Simulation summary

unsupported (001) nanosheet comprising 6 cationic layers of t-Hf0.5Zr0.5O2 (P42/nmc), indexed on a 3.6 × 3.6 × 5.2 Å cell, Hf and Zr in alternate planes, with 2 HF taken up on each face per 26 Å² cell by PBEsol on r2SCAN+rVV10 geometries (remark: not checked against measurements) => bulk energy of the parent phase with respect to monoclinic P21/c bulk 106.7 meV per cation
slab model of the orthorhombic Pca21 ZrO2 (011) surface (free-standing, 8 cation layers), polar axis c, with 1 NH3 taken up on each face per 38 Å² cell by r2SCAN on r2SCAN+rVV10 geometries (remark: not checked against measurements) => bulk energy of the parent phase with respect to monoclinic P21/c bulk 50.0 meV per cation
a free-standing (100) film of 8 cation layers cut from tetragonal (P42/nmc) HfO2, indexed on a 3.6 × 3.6 × 5.2 Å cell, with 3 H2O taken up on each face per 37 Å² cell by one-shot HSE06 on r2SCAN+rVV10 orbitals and geometries (remark: not checked against measurements) => bulk energy of the parent phase with respect to monoclinic P21/c bulk 155.5 meV per cation